Computed values

Zr2V3Cr (R-3m, #166) was studied in PET-OMat-S (machine-learned potential) (remark: without LO-TO splitting), where its highest zone-center phonon frequency equals 284 cm-1.

Within DFT (r2SCAN), CaPb2Te3 (Immm, #71) (+0.5% axial strain in the [010] direction) is found to have a lattice constant a of 4.589 Å, a lattice constant b of 6.525 Å, a lattice constant c of 13.81 Å, a density of 6.725 g/cm³, a mean distance to the nearest neighbour of 3.233 Å and a shortest distance from Ca to its first shell of neighbours of 3.211 Å.

Within RPA@r²SCAN, Ga3TiSn2N2 (P3m1, #156) is found to have a formation energy of -0.13 eV/atom.

Within PBEsol+D4, CmS2 (P2_1/m, #11) (+0.8% axial strain in the [001] direction) is found to have a largest spin moment on one atom of 6.503 μB, an energy relative to the unstrained cell of 0.514 meV/atom and a uniaxial stress, positive in tension of 1.132 GPa.

PdPbI6 (R-3m, #166) (+1.5% biaxial (0001) strain at constant perpendicular cell length) was studied in r²SCAN-L (remark: doubtful: the average over energy may be far from the value at the Fermi level itself, and can even change the other way), where its density of states within about 0.2 eV of the Fermi level equals 0.510 states/eV per atom.

Within vdW-DF3-opt1, Kr (Im-3m, #229) is found to have a volume of 43.0 Å³/atom.

Al9Ga3N2 (P-3m1) was studied in SevenNet-l3i5 (machine-learned potential), where its lowest optical phonon at the zone centre (negative if imaginary) equals -96.38 cm⁻¹.

Within DFT (PBEsol), Pd6AuCu2Sn3 (Pmmm, #47) is found to have a density of states within about 0.4 eV of the Fermi level of 0.433 states/eV per atom, a shear modulus (Hill average) of 49.31 GPa, a Young's modulus (Hill average) of 134.6 GPa, a Poisson's ratio (Hill average) of 0.365, a longitudinal speed of sound in a polycrystal of 4.447 km/s and a transverse speed of sound in a polycrystal of 2.049 km/s.

Within MVS, Hf3PtS4Te4 (P2/m, #10) (+3% biaxial (100) strain at constant perpendicular cell length) is found to have a calculated band gap of 0.00 eV.

Ag2CuF4 (Cmce) (-0.5% biaxial strain in the (001) plane) was studied in PBEsol+DMFT, where its largest lasting moment of a d shell in the paramagnet equals 0.938 μB and its largest instantaneous moment of a d shell equals 0.981 μB.

Within DFT (r2SCAN), Ag4CuIn3 (P3m1, #156) ((11-20) plane strained biaxially by -0.8%) is found to have a lattice constant a of 3.096 Å, a lattice constant c of 18.04 Å, a density of 9.232 g/cm³, a mean distance to the nearest neighbour of 2.826 Å, a shortest distance from Cu to its first shell of neighbours of 2.657 Å and a longest distance from Cu to its first shell of neighbours of 2.715 Å.

Within PBEsol+DMFT, Ni2FeTaO6 (R3, #146) is found to have a largest lasting moment of a d shell in the paramagnet of 4.738 μB and a largest instantaneous moment of a d shell of 4.763 μB.

Within DFT (PBEsol), UCo5Si3 (P4/mmm, #123) (remark: doubtful) is found to have a density of states within about 0.2 eV of the Fermi level of 1.616 states/eV per atom and a largest spin moment on one atom of 1.387 μB.

Within DFT (r2SCAN), tetragonal SrZrO3 is found to have a hole mass (harmonic mean over directions) of 2.418 m_e.

Within LAK, PdPtNi2Si4 (P1, #1) (P1 configuration, 67% heteroatomic pairs) is found to have a density of states within about 0.4 eV of the Fermi level of 0.293 states/eV per atom.

GeCl2F3I (Cmce, #64) was studied in r²SCAN+rVV10, where its hole mass (harmonic mean over directions) equals 1.379 m_e.

Within SevenNet-0 (machine-learned potential), Sr2SnO4 (P21/c) is found to have a volume of 17.1 Å³/atom.

CuBiW2O8 (P1, #1) was studied in DFT (PBEsol) (remark: doubtful), where its hole mass (harmonic mean over directions) equals 3.525 m_e.

Within hybrid DFT (HSE06), beta-MoSi2 (P6222) (-1.5% uniaxial strain along [0001]) is found to have a calculated smallest direct gap of 1.057 eV, an energy relative to the unstrained cell of 3.832 meV/atom and a uniaxial stress, positive in tension of -6.247 GPa.

Within WC, TiFeNiGa (F-43m) (remark: not the ground state) is found to have a density of states within about 0.2 eV of the Fermi level of 0.605 states/eV per atom, a mean Fermi velocity of 2.683 10⁵ m/s, a spin polarisation near the Fermi level of 33.53 % and a largest spin moment on one atom of 0.779 μB.

Cu2MnSiSe4 (I-42m) was studied in DFT (PBEsol), where its volume equals 21.0 Å³/atom.

Within SG4, La3Y2LuO9 (P3m1) (-2.25% biaxial strain in the (10-10) plane) is found to have a calculated band gap of 3.24 eV.

Within DFT (PBEsol), CaRhCl6 (R-3) (+3.38% shear strain between [0001] and [11-20]) is found to have a density of states within about 0.2 eV of the Fermi level of 0.744 states/eV per atom, an energy relative to the unstrained cell of 1.519 meV/atom and a shear stress of 0.631 GPa.

CuGe2O5 (P-1) was studied in hybrid DFT (HSE06), where its calculated band gap equals 3.52 eV.

Within DFT (r2SCAN), Sr4Au2O (P21/m) is found to have a formation energy of -1.28 eV/atom.

Within MS1, CoNi (Pm-3m, #221) is found to have a net magnetic moment of 1.29 μB/atom. Experimentally, CoNi (Fm-3m) has a saturation moment per atom of 1.2 μB (extrapolated to 0 K and infinite field, magnetic induction).

ZrV2SiC4 (P3m1) (on the lattice of ZrMo2SiC4) was studied in DFT (r2SCAN), where its mean distance to the nearest neighbour equals 1.971 Å and its mean distance from the V site to its first shell of neighbours equals 1.985 Å.

Within DFT (LDA), CsBi2 (Fd-3m, #227) (in the RbBi2 lattice) is found to have a calculated band gap of 0.00 eV. As measured, unstrained CsBi2 (Fd-3m) has a band gap of 0 eV (a metal, no gap).

NbCo3 (I4/mmm, #139) (P = 4.5 GPa) was studied in PBEsol+DMFT, where its calculated band gap equals 0.00 eV.

CaTlO3 (Pm-3m, #221) was studied in DFT (PBEsol) (remark: without LO-TO splitting), where its highest zone-center phonon frequency equals 683 cm-1.

B2 CoFe (Pm-3m, #221) (+1.6% axial strain along [001] at fixed cross-section) was studied in WC, where its net magnetic moment equals 2.24 μB/atom. As measured, unstrained CoFe (Pm-3m) has a saturation moment per atom of 2.4 μB (nearly complete atomic order).

Within DFT (r2SCAN), ZnInBiTe (R3m, #160) is found to have a volume of 33.7 Å³/atom.